Calculated properties

| Formula | Space group | Case | Theory | Remark | Principal HFCC A(⁷³Ge), smallest in magnitude [MHz] | Principal HFCC A(⁷³Ge), intermediate in magnitude [MHz] | Largest-magnitude principal value of the ⁷³Ge hyperfine tensor [MHz] |
|---|---|---|---|---|---|---|---|
| α-Al2O3 | R-3c | Cl on O's site next to Ge on Al's site, charge +1, spin 1/2, about C1 symmetry, nucleus: Ge with 5 O at 1.83 to 2.21 Å and 1 Cl at 2.38 Å, part of the defect and with the most spin | hybrid DFT (HSE06) | this charge is never the stable one; the isotropic part lacks core polarization | -1513 | -1514 | -1520 |
| diamond-cubic Ge | Fd-3m | phosphorus-vacancy complex, at the measured lattice, charge -2, spin 1/2, about Cs symmetry, nucleus: Ge with 3 Ge at 2.48 to 2.53 Å, with the most spin, mean of 2 alike | hybrid DFT (HSE06) | probably depends on the cell's size; sensitive to the k-mesh; the isotropic part lacks core polarization | -177 | -179 | -198 |
| quartz-type GeO₂ | - | magnesium-on-germanium substitution, charge -1, spin 1/2, about C2 symmetry, nucleus: Ge with 4 O at 1.74 to 1.75 Å, 3.74 Å from the atom with the most spin, mean of 2 alike | hybrid DFT (HSE06) | the isotropic part lacks core polarization | 0.48 | 0.56 | 0.57 |